Calculated properties

| Crystal | Space group | System | Functional | Remark | Total reaction energy per atom removed [eV] |
|---|---|---|---|---|---|
| bulk AlF3 | R-3c | etch reaction AlF3(s) + 2 HI(g) → AlFI2(g) + 2 HF(g) | HSE06-D3(BJ)//r2SCAN+rVV10 | only r2SCAN+rVV10 has a lab check's verdict | 3.54 |
| fluorinated α-Al2O3(0001), with 15.3 F per nm² | - | reaction Al* + 3 F* + 2 Al(CH3)3(g) → Al vacancy + 3 AlF(CH3)2(g) at a top Al atom (originally bonded to 3 O and 3 F), 1.37 nm² cell | rev-vdW-DF2//r2SCAN+rVV10 | r2SCAN+rVV10 missed its lab check on which materials etch | 3.43 |